Computed values

r²SCAN with HSE06 band edges predicts that Rh on Zr's site in HfZrO4 (Cmmm) (with the pure elements as reservoirs) (remark: not checked against measurements) has a midgap formation energy of 8.63 eV and a ground-state defect charge for EF − EV = Eg/2 of -1 e.

a mean-field microkinetic model on optB88-vdW//rev-vdW-DF2 (worse than guessing on published processes) predicts that thermal ALD of Rh on Rh(100) from alternating pulses of (η5-C5H5)Rh(CO)2 and O₃ (doses: 10 Pa for 2 s then 100 Pa for 10 s, with 5 s purges) (remark: this model missed its lab check; the precursor already loosens a ligand as it lands; the model has no sink for the precursor's carbon, so any that stays limits growth; saturation is unsure, as dense layers rebuild the surface; no growth of Rh, with solid RhO2 favoured; that may be false, as this functional puts deposition too far uphill) has a net growth per cycle (GPC) of Rh at 100 °C of 0.00 atoms/nm².

r²SCAN on HSE06 geometries gives Ti_{La} in hexagonal lanthanum(III) oxide (P-3m1) (charge +2, spin 1/2, about Cs symmetry) a sum of La atomic spin populations of -0.01 electrons, a sum of O atomic spin populations of 1.02 electrons and a sum of Ti atomic spin populations of -0.01 electrons.

RPBE//rev-vdW-DF2 gives the surface reaction AlF_ad → Al_ad + F_ad on the Al termination of NiAl(100) an activation energy from the adsorbed reactant of 0.78 eV and an ETS relative to the gas-phase reactant of -1.56 eV.

HSE06 hybrid DFT gives the Zn_{Ga}–Li_{Ga} center in GaN (gallium mononitride) (charge -1, spin 1, about Cs symmetry, nucleus: N with 3 Ga at 1.91 to 1.92 Å and 1 Zn at 2.03 Å, 5.32 Å from the atom with the most spin) a PAW-sphere p spin population of the atom of 0.055 electrons.

r²SCAN+rVV10 predicts that the reaction Ti(HCOO)3* + F* + HCOOH(g) → Ti(HCOO)4* + HF(g) at a top Ti atom (originally bonded to 4 O and 2 F) on fluorinated anatase TiO2(101), with 10.3 F per nm² (1.16 nm² cell) (remark: not checked against measurements) has a reaction energy of ligand uptake of 0.42 eV.

r²SCAN+rVV10 gives zinc blende AlN with Zn on 4.17% of the cation sites and Sn on 4.17% of the cation sites (stress-free, one quasi-random Al44Zn2Sn2N48 cell) a N effective coordination number of 3.9 and a mean bond length at N sites of 1.900 Å.

PBE0-D3(BJ)//ωB97X-D3(BJ) predicts that the gas-phase dissociation Hf(SiCl3)(NMe2)3 → Hf(SiCl3)(NMe2)2 + NMe2 (remark: not checked against measurements) has a bond dissociation energy (BDE) at 0 K of 4.34 eV.